Simulation summary

According to DFT (PBEsol), GeC in Ama2 has a DOS within ~0.4 eV of E<sub>F</sub> of 0.252 states/eV per atom and a highest Gamma-point phonon wavenumber of the calculated cell of 1369 cm-1.

At the r2SCAN+D3(BJ) level, BiGaSeO6 in P312 shows an enthalpy of formation of -1.27 eV atom⁻¹.

According to HISS, YCu5Te in P4/mmm has a volume per atom of 18.2 Å^3/atom.

According to PET-OMAD-S (machine-learned potential), ZrNb in P4/nmm has a volume per atom of 19.8 Å^3/atom.

At the DFT (PBEsol) level, TiMoGe2Si2 in Amm2 (-2% uniaxial strain along [001]) (remark: without LO-TO splitting) shows a highest phonon wavenumber at q = 0 (without LO–TO splitting) of 342 cm-1.

At the vdW-DF3-opt1 level, NbHfB2 in Amm2 (on the lattice of NbWB2) shows a DOS within ~0.2 eV of E<sub>F</sub> of 0.366 states/eV per atom and an average electron speed at the Fermi level of 4.919 10⁵ m/s.

At the DFT-LDA level, AgCuZnSiS<sub>4</sub> in I-4 shows an enthalpy of formation of -0.60 eV atom⁻¹.

At the CAM-B3LYP level, Sn2TiS2Se4 in P-3m1 (-1.5% biaxial strain in the (0001) plane) shows a theoretical lowest direct bandgap of 3.177 eV.

At the DFT (PBEsol) level, tetragonal BaO2 in I4/mmm shows a total (electronic + ionic) dielectric constant of 16.1. Measurements on it find a static permittivity of 10.7 (298 K, at 2 MHz).

According to HSE06 hybrid DFT, WCuNi<sub>2</sub> in I-4m2 (fixed WPtNi<sub>2</sub> cell) has a DOS within ~0.2 eV of E<sub>F</sub> of 0.508 states/eV per atom, a spin polarization around the Fermi energy of -39.43 % and a maximum spin magnetic moment on a single atom of 0.205 μB.

At the HSE06 hybrid DFT level, Sc<sub>6</sub>Bi<sub>2</sub>SbS<sub>3</sub> in C2/m (-1.6% uniaxial strain parallel to [010]) shows a DOS within ~0.4 eV of E<sub>F</sub> of 0.379 states/eV per atom, a strain energy of 1.917 meV/atom and a σ<sub>uniaxial</sub> (tensile > 0) of -1.798 GPa.

At the rVV10 level, Ge<sub>2</sub>Se in Cmcm (under 2 GPa) shows a wavenumber of the lowest-lying optical phonon at the Brillouin zone centre (negative if imaginary) of 45.11 cm-1.

According to DFT (PBEsol), LaPdAuAg in R3m has a DOS within ~0.2 eV of E<sub>F</sub> of 0.425 states/eV per atom, an average electron speed at the Fermi level of 5.273 10⁵ m/s, an arithmetic mean of the Voigt and Reuss shear moduli of 24.29 GPa, a VRH Young's modulus of 66.70 GPa, a single-crystal elastic constant C11 of 139.0 GPa and a single-crystal elastic constant C12 of 85.58 GPa.

At the HSE06 hybrid DFT level, Mg<sub>3</sub>Zn<sub>2</sub>S<sub>5</sub> in R-3m shows an enthalpy of formation of -1.21 eV atom⁻¹.

According to PBEsol+DMFT, Sr<sub>2</sub>CuO<sub>3</sub> in Immm (-2% uniaxial strain parallel to [001]) (remark: doubtful: the run may have ended in a false, metastable or unconverged electronic or spin state) has a largest long-lived d-shell local moment in the paramagnetic state of 0.114 μB and a quasi-particle mass in units of the bare band mass of 1.515.

According to MS-B86bl, HfAuAg<sub>2</sub> in I4/mmm has a DOS within ~0.2 eV of E<sub>F</sub> of 0.508 states/eV per atom and an average electron speed at the Fermi level of 4.740 10⁵ m/s.

At the MGGAC level, Zr<sub>2</sub>Ti<sub>3</sub>VO<sub>2</sub> in Imm2 (-2.4% uniaxial strain parallel to [010]) shows a theoretical band gap of 0.00 eV.

According to PET-OMat-S (machine-learned potential), Au<sub>2</sub>AsPO<sub>8</sub> in C2 (remark: doubtful: it relaxed to a cell whose proportions differ from the given one's by over 8%) has a volume per atom of 16.0 Å^3/atom.

According to r2SCAN+D3(BJ), Ag2LiAsTeSe3 in P1 (remark: doubtful: it includes the strain energy of another functional's geometry) has an energy of mixing ΔE<sub>mix</sub> (reference states: Ag<sub>2</sub>LiAsSe<sub>4</sub> and Ag<sub>2</sub>LiAsTe<sub>4</sub>, both in space group I-4) of -3.044 meV/atom.

At the DFT (PBEsol) level, AgZrTa in Cmme shows a volume per atom of 18.7 Å^3/atom.

At the r2SCAN meta-GGA level, L21 TiCo<sub>2</sub>Ge (biaxially strained by -1% in the (110) plane) shows a magnetic moment of 0.50 μ_B/atom. Experimentally, unstrained TiCo2Ge (L2_1, Fm-3m) has a saturation moment per atom of 0.485 μB.

At the optB88-vdW level, KC<sub>2</sub>S<sub>2</sub> in I4/mmm shows a wavenumber of the lowest-lying optical phonon at the Brillouin zone centre (negative if imaginary) of 55.63 cm-1.

According to HSE06 hybrid DFT, ScPd2Zn2 in P-3m1 has a DOS within ~0.2 eV of E<sub>F</sub> of 0.447 states/eV per atom.

According to mBEEF, Cu<sub>2</sub>Tl<sub>2</sub>STe<sub>3</sub> in C2 (remark: doubtful: it includes the strain energy of another functional's geometry) has an enthalpy of formation of -0.21 eV atom⁻¹.